Simulation summary

r2SCAN+rVV10 gives Ca(SCN)2·4H2O (P3221) an E_form of -0.88 eV/atom.
DFT-r2SCAN predicts that TiMoSn4 (I4/mcm) has an E_form of -0.10 eV/atom.
r2SCAN+rVV10 gives Rb2PuZrTe4 (P2/m) an E_form of -1.29 eV/atom.
DFT-r2SCAN predicts that Hf4Ni15Sn (P4/mmm) has an E_form of -0.41 eV/atom.
DFT-r2SCAN gives Ni2TeS (I-42d) an E_form of -0.26 eV/atom.
r2SCAN+rVV10 predicts that PtAl2Br8 (C2/m) has an E_form of -0.95 eV/atom.
DFT-r2SCAN predicts that Dy5B2C5 (P4/ncc) has an E_form of -0.61 eV/atom.
DFT-r2SCAN gives YCuGa (P-6m2) an E_form of -0.57 eV/atom.
DFT-r2SCAN gives ScRh4CuIn2 (P4/mmm) an E_form of -0.59 eV/atom.
r2SCAN+U predicts that Na2SrMnV2O8 (P21/c) has an E_form of -2.57 eV/atom.
DFT-r2SCAN predicts that Sc5Cu4Al (P4/mmm) has an E_form of -0.31 eV/atom.
DFT-r2SCAN gives CoSn4 (Ccce) an E_form of 0.09 eV/atom.